Relaxed structures from a DFT study of Y at the Σ9 (221)[1-10] symmetric tilt grain boundary in fcc Cu

They can include metastable forms and reference structures, such as a clean host or a free molecule. Learned potentials proposed many of the starting structures, and made any amorphous part.

A slab (Cu160Y), relaxed in r2SCAN with the first 24 atoms held:
161
Lattice="5.0567 7.5851 0 -5.0567 7.5851 0 0 0 36.21" pbc="T T F"
Cu -3.795 8.882 16.549
Cu -1.267 8.882 16.549
Cu 1.262 8.882 16.549
Cu 3.79 8.882 16.549
Cu -2.531 6.708 17.066
Cu -0.002 6.707 17.066
Cu 2.526 6.708 17.066
Cu -0.002 14.293 17.066
Cu -1.267 4.665 17.564
Cu 1.262 4.665 17.564
Cu -1.267 12.25 17.564
Cu 1.262 12.25 17.564
Cu -0.002 0.872 18.65
Cu -2.531 8.457 18.65
Cu -0.002 8.457 18.65
Cu 2.526 8.457 18.65
Cu -1.267 2.915 19.148
Cu 1.262 2.915 19.148
Cu -1.267 10.5 19.148
Cu 1.262 10.5 19.148
Cu -2.531 5.089 19.665
Cu -0.002 5.089 19.665
Cu 2.526 5.089 19.665
Cu -0.002 12.674 19.665
Cu -2.527 6.702 6.482
Cu 0.001 6.702 6.482
Cu 2.53 6.702 6.482
Cu 0.002 14.288 6.482
Cu -1.263 4.631 6.992
Cu 1.266 4.631 6.992
Cu -1.263 12.216 6.992
Cu 1.266 12.216 6.992
Cu 0.002 2.545 7.546
Cu -2.527 10.13 7.545
Cu 0.002 10.13 7.545
Cu 2.53 10.13 7.545
Cu -3.791 8.056 8.108
Cu -1.262 8.056 8.108
Cu 1.266 8.056 8.108
Cu 3.794 8.056 8.108
Cu -2.526 5.919 8.775
Cu 0.002 5.919 8.776
Cu 2.53 5.919 8.775
Cu 0.002 13.504 8.775
Cu -1.263 3.785 9.339
Cu 1.265 3.785 9.339
Cu -1.263 11.37 9.338
Cu 1.266 11.37 9.338
Cu 0.001 1.677 9.928
Cu -2.527 9.262 9.928
Cu 0.001 9.262 9.928
Cu 2.53 9.262 9.928
Cu -3.792 7.175 10.537
Cu -1.263 7.175 10.538
Cu 1.265 7.176 10.538
Cu 3.794 7.175 10.537
Cu -2.529 5.056 11.122
Cu 0 5.056 11.122
Cu 2.529 5.056 11.122
Cu 0 12.64 11.121
Cu -1.265 2.941 11.711
Cu 1.264 2.941 11.711
Cu -1.265 10.526 11.711
Cu 1.264 10.527 11.711
Cu 0 0.848 12.331
Cu -2.529 8.434 12.33
Cu -0.001 8.434 12.331
Cu 2.528 8.434 12.33
Cu -3.792 6.33 12.912
Cu -1.264 6.331 12.912
Cu 1.264 6.33 12.912
Cu 3.793 6.33 12.912
Cu -2.529 4.204 13.487
Cu 0 4.204 13.487
Cu 2.528 4.204 13.487
Cu 0 11.789 13.487
Cu -1.265 2.11 14.117
Cu 1.264 2.11 14.117
Cu -1.264 9.694 14.117
Cu 1.264 9.695 14.117
Cu -0.001 0.018 14.722
Cu -2.53 7.603 14.722
Cu -0.001 7.603 14.722
Cu 2.527 7.603 14.721
Cu -1.266 5.471 15.247
Cu 1.263 5.471 15.247
Cu -1.266 13.056 15.247
Cu 1.263 13.056 15.247
Cu -0.001 3.353 15.889
Cu -2.53 10.938 15.889
Cu -0.001 10.938 15.89
Cu 2.527 10.938 15.89
Cu -3.794 7.142 20.324
Cu -1.267 7.145 20.323
Cu 1.264 7.145 20.323
Cu 3.791 7.142 20.325
Cu -0.002 1.675 20.963
Cu -2.53 9.264 20.965
Cu -0.002 9.265 20.967
Cu 2.527 9.264 20.966
Cu -1.266 3.812 21.49
Cu 1.264 3.812 21.49
Cu -1.266 11.397 21.495
Cu 1.263 11.397 21.496
Cu -2.53 5.9 22.102
Cu -0.001 5.902 22.093
Cu 2.528 5.9 22.102
Cu -0.001 13.483 22.107
Cu -3.794 7.993 22.724
Cu -1.266 8 22.724
Cu 1.266 8 22.725
Cu 3.794 7.993 22.725
Cu 0 2.54 23.286
Cu -2.53 10.126 23.301
Cu 0.001 10.128 23.303
Cu 2.531 10.126 23.302
Cu -1.265 4.636 23.884
Cu 1.263 4.636 23.885
Cu -1.264 12.221 23.901
Cu 1.263 12.221 23.902
Cu -2.533 6.732 24.5
Cu 0 6.736 24.483
Cu 2.532 6.732 24.502
Cu 0 14.311 24.518
Cu -3.804 8.852 25.072
Cu -1.27 8.86 25.082
Cu 1.27 8.86 25.084
Cu 3.801 8.851 25.075
Cu 0 3.37 25.669
Cu -2.527 10.961 25.699
Cu 0.001 10.958 25.701
Cu 2.528 10.961 25.701
Cu -1.267 5.467 26.26
Cu 1.27 5.468 26.265
Cu -1.264 13.04 26.315
Cu 1.269 13.04 26.317
Cu -2.552 7.604 26.838
Cu 0.004 7.608 26.825
Cu 2.549 7.598 26.846
Cu 0 15.155 26.887
Cu -1.264 2.104 27.441
Cu 1.266 2.107 27.442
Cu -1.262 9.696 27.469
Cu 1.265 9.697 27.472
Cu 0.001 4.234 28.063
Cu 0.003 11.818 28.145
Cu 2.519 4.248 28.169
Cu -2.512 4.25 28.178
Cu -1.295 6.384 28.557
Cu 1.29 6.367 28.581
Cu -3.79 6.325 28.686
Cu 3.794 6.323 28.683
Cu 0.002 0.804 29.235
Cu -2.525 8.391 29.254
Cu 0 8.357 29.306
Cu 2.523 8.383 29.254
Cu -1.249 2.849 29.781
Cu 1.246 2.867 29.781
Cu 1.276 10.45 29.783
Cu -1.271 10.452 29.779
Y -0.065 5.288 30.641

A slab (Cu159Y), relaxed in r2SCAN with the first 24 atoms held:
160
Lattice="5.0567 7.5851 0 -5.0567 7.5851 0 0 0 36.21" pbc="T T F"
Cu -3.795 8.882 16.549
Cu -1.267 8.882 16.549
Cu 1.262 8.882 16.549
Cu 3.79 8.882 16.549
Cu -2.531 6.708 17.066
Cu -0.002 6.707 17.066
Cu 2.526 6.708 17.066
Cu -0.002 14.293 17.066
Cu -1.267 4.665 17.564
Cu 1.262 4.665 17.564
Cu -1.267 12.25 17.564
Cu 1.262 12.25 17.564
Cu -0.002 0.872 18.65
Cu -2.531 8.457 18.65
Cu -0.002 8.457 18.65
Cu 2.526 8.457 18.65
Cu -1.267 2.915 19.148
Cu 1.262 2.915 19.148
Cu -1.267 10.5 19.148
Cu 1.262 10.5 19.148
Cu -2.531 5.089 19.665
Cu -0.002 5.089 19.665
Cu 2.526 5.089 19.665
Cu -0.002 12.674 19.665
Cu -2.525 6.701 6.481
Cu 0.003 6.701 6.481
Cu 2.531 6.7 6.481
Cu 0.003 14.286 6.481
Cu -1.261 4.629 6.991
Cu 1.267 4.629 6.991
Cu -1.261 12.214 6.991
Cu 1.267 12.214 6.992
Cu 0.003 2.543 7.545
Cu -2.525 10.129 7.544
Cu 0.003 10.128 7.545
Cu 2.531 10.129 7.545
Cu -3.789 8.055 8.108
Cu -1.261 8.055 8.108
Cu 1.267 8.055 8.108
Cu 3.795 8.055 8.108
Cu -2.525 5.918 8.775
Cu 0.003 5.918 8.775
Cu 2.532 5.918 8.775
Cu 0.003 13.503 8.775
Cu -1.261 3.784 9.338
Cu 1.267 3.784 9.338
Cu -1.262 11.369 9.338
Cu 1.267 11.369 9.338
Cu 0.003 1.675 9.927
Cu -2.526 9.261 9.927
Cu 0.003 9.26 9.928
Cu 2.531 9.261 9.928
Cu -3.79 7.174 10.537
Cu -1.262 7.174 10.537
Cu 1.266 7.174 10.537
Cu 3.795 7.174 10.537
Cu -2.527 5.054 11.121
Cu 0.001 5.054 11.121
Cu 2.529 5.054 11.121
Cu 0.001 12.639 11.121
Cu -1.263 2.94 11.711
Cu 1.265 2.94 11.711
Cu -1.263 10.525 11.711
Cu 1.265 10.525 11.711
Cu 0.001 0.848 12.33
Cu -2.528 8.432 12.33
Cu 0 8.433 12.33
Cu 2.529 8.432 12.33
Cu -3.791 6.329 12.911
Cu -1.263 6.33 12.911
Cu 1.265 6.329 12.911
Cu 3.794 6.329 12.911
Cu -2.528 4.203 13.486
Cu 0 4.203 13.487
Cu 2.529 4.203 13.486
Cu 0 11.788 13.487
Cu -1.264 2.108 14.117
Cu 1.264 2.109 14.117
Cu -1.264 9.694 14.117
Cu 1.265 9.694 14.117
Cu 0 0.017 14.721
Cu -2.529 7.602 14.721
Cu -0.001 7.603 14.722
Cu 2.528 7.602 14.722
Cu -1.265 5.471 15.247
Cu 1.263 5.471 15.246
Cu -1.265 13.056 15.247
Cu 1.263 13.056 15.247
Cu -0.001 3.353 15.89
Cu -2.529 10.938 15.89
Cu -0.001 10.938 15.889
Cu 2.527 10.938 15.889
Cu -3.795 7.145 20.324
Cu -1.265 7.145 20.324
Cu 1.263 7.145 20.322
Cu 3.79 7.145 20.321
Cu -0.001 1.679 20.968
Cu -2.53 9.263 20.97
Cu -0.002 9.264 20.968
Cu 2.527 9.263 20.964
Cu -1.265 3.811 21.491
Cu 1.264 3.809 21.495
Cu -1.267 11.394 21.495
Cu 1.262 11.396 21.491
Cu -2.53 5.906 22.096
Cu 0.001 5.903 22.096
Cu 2.527 5.901 22.097
Cu -0.004 13.488 22.096
Cu -3.794 7.998 22.731
Cu -1.264 7.998 22.731
Cu 1.264 7.997 22.723
Cu 3.791 7.996 22.722
Cu 0.002 2.537 23.306
Cu -2.528 10.119 23.313
Cu -0.002 10.123 23.306
Cu 2.528 10.123 23.296
Cu -1.264 4.645 23.874
Cu 1.266 4.639 23.888
Cu -1.269 12.224 23.888
Cu 1.262 12.23 23.874
Cu -2.529 6.747 24.509
Cu 0.001 6.737 24.501
Cu 2.528 6.735 24.501
Cu -0.002 14.322 24.5
Cu -3.79 8.846 25.109
Cu -1.269 8.845 25.11
Cu 1.264 8.845 25.085
Cu 3.791 8.845 25.085
Cu 0.006 3.376 25.673
Cu -2.529 10.957 25.695
Cu -0.006 10.961 25.672
Cu 2.529 10.973 25.658
Cu -1.268 5.473 26.26
Cu 1.264 5.476 26.282
Cu -1.263 13.061 26.281
Cu 1.27 13.057 26.26
Cu -5.056 7.584 26.875
Cu 0 7.585 26.875
Cu 2.529 7.579 26.883
Cu -2.528 7.584 26.95
Cu -1.273 2.134 27.418
Cu 1.276 9.719 27.419
Cu 1.281 2.101 27.492
Cu -1.279 9.687 27.492
Cu 0.003 4.236 28.052
Cu -2.527 4.267 28.095
Cu 2.529 4.262 28.091
Cu -0.002 11.821 28.052
Cu -3.844 6.284 28.637
Cu -1.209 6.285 28.638
Cu 1.272 6.322 28.685
Cu 3.788 6.321 28.686
Cu -0.068 0.851 29.211
Cu 0.07 8.437 29.211
Cu 2.529 8.428 29.231
Cu -1.265 2.927 29.726
Cu 1.266 10.512 29.726
Cu 1.24 3.045 29.775
Cu -1.24 10.631 29.775
Y -2.528 8.216 30.099
